Within rev-vdW-DF2, TiPtSe₄ (P3̄m1) (lattice fixed to that of TiPtS₄) is found to have a density of states within about 0.4 eV of the Fermi level of 0.344 states/eV per atom.
Within DFT (LDA), Sc₅GeSeS₄ (C2/m) is found to have a density of states within about 0.4 eV of the Fermi level of 0.227 states/eV per atom.